DFT results

Q: What does r2SCAN give for Ga2Mg4Ca in Cmmm, No. 65?
A: The net magnetic moment μ is 0.00 μB per atom.